DFT results

Task: estimate the rev-vdW-DF2 result for the (001) facet of rock salt LaSb (16.4 Å film) (remark: doubtful).
Answer: electronic DOS in a window of about ±0.2 eV centered on the Fermi energy 0.118 states/eV per atom

Q: What does PBEsol give for Li<sub>3</sub>FeCo<sub>2</sub>O<sub>6</sub> [No. 12]?
A: The electronic DOS in a window of about ±0.4 eV centered on the Fermi energy is 0.276 states/eV per atom, the spin polarization ratio near the Fermi energy is -17.12 % and the largest local magnetic moment (spin contribution) is 3.603 μB.

Q: What does SevenNet-0 (machine-learned potential) give for the V<sub>O</sub><sup>0</sup> defect (site 3 of 4) in Hf<sub>4</sub>SnGeSi<sub>2</sub>O<sub>16</sub> [No. 115] (24-atom cell, from the pure elements)?
A: The formation energy E<sub>f</sub> is 3.48 eV.

Q: What does WC give for RhAl<sub>3</sub> [No. 221]?
A: The electronic DOS in a window of about ±0.4 eV centered on the Fermi energy is 0.308 states/eV per atom.